Calculated properties

r²SCAN run on Ti5TaAl2C4 (P-3m1, trigonal) finished: density of states within about 0.4 eV of the Fermi level = 0.329 states/eV per atom
rVV10 run on In7NP6 (Cm, monoclinic), arsenic-on-phosphorus substitution (site 3 of 3), on 1 of 12 sublattice sites (remark: doubtful: it includes the strain energy of another functional's geometry) finished: substitution energy = 0.10 eV
GGA-PBEsol run on Ra2CaSeO6 (Fm-3m) finished: shear modulus (Hill average) = 68.16 GPa, Young's modulus (Hill average) = 171.3 GPa, elastic constant C11 = 205.8 GPa, elastic constant C12 = 73.31 GPa, elastic constant C44 = 69.48 GPa
GGA-PBEsol run on BiRuF6 (R-3, rhombohedral), tin-on-ruthenium substitution, on 1 of 4 sublattice sites finished: density of states within about 0.4 eV of the Fermi level = 0.493 states/eV per atom, spin polarisation near the Fermi level = -57.55 %, net spin moment of the cell = 2.09 μB, largest spin moment on one atom = 0.502 μB
HSE03 run on ordered Ta0.125Nb0.875As0.125P0.875 (P2, monoclinic) finished: density of states within about 0.4 eV of the Fermi level = 0.173 states/eV per atom
HISS run on (100)-oriented SrTe3 surface (P-421m, tetragonal), thickness t = 7.8 Å finished: ionization energy = 5.93 eV
EAM (force field) run on Au5Ag2Al (Pbam, orthorhombic) finished: volume = 16.8 Å³/atom
r²SCAN run on Co6Cu2AgAl6 (Fmmm, orthorhombic) (remark: doubtful: it includes the strain energy of another functional's geometry) finished: energy of mixing from Co2CuAl2 and Co2AgAl2 in the I4/mmm structure = 19.52 meV/atom